[r2SCAN+D3(BJ)] triclinic Au2HPS4 in P1: lowest optical phonon frequency at Γ (imaginary shown as negative) = 46.20 cm-1, average electronic part of the relative permittivity = 5.776, isotropically averaged refractive index n(λ → ∞) = 2.403
[PET-MAD-S 1.6 (machine-learned potential)] tetragonal GeSi7TaW3 in P4mm: lowest optical phonon frequency at Γ (imaginary shown as negative) = 82.00 cm-1
[vdW-DF] orthorhombic IrN2Pb2Rh in Pmmm: lowest optical phonon frequency at Γ (imaginary shown as negative) = -28.45 cm-1
[GGA-PBEsol] trigonal Bi2Ga3P in P3m1: lowest optical phonon frequency at Γ (imaginary shown as negative) = 27.45 cm-1